First-principles data

Formula  Space group  System  Functional  Remark  Result
Ti(OiPr)4 adsorbed on amorphous Si3N4 with 4.3 NH2 and 4.3 NH per nm²  -  coverage 0.43 per nm², intact  r²SCAN+rVV10  not checked against measurements; partly dissociated, with a bond stretched by over 18%; one small patch, and a learned potential made the glass; the surface is metastable, as it has a lower form; a bond of the surface opens  adsorption energy (negative if bound) -1.69 eV
ZnInGaO₄  R3m, rhombohedral  point defect As_Zn, ordered model, charge +3, no free-carrier scattering, 1e20 defects/cm³  HSE06 (partly with r²SCAN force constants) + T-matrix and Boltzmann transport  the same calculation in r2SCAN missed its lab check on dopants that give free carriers; the defect's scattering is probably a little low; the real, disordered material conducts heat much less well  mean phonon-defect scattering rate (0.5 THz) 0.16 ns⁻¹; mean phonon-defect scattering rate (1 THz) 3.0 ns⁻¹; mean phonon-defect scattering rate (1.5 THz) 25 ns⁻¹; mean phonon-defect scattering rate (2 THz) 120 ns⁻¹; mean phonon-defect scattering rate (3 THz) 89 ns⁻¹; mean phonon-defect scattering rate (4 THz) 120 ns⁻¹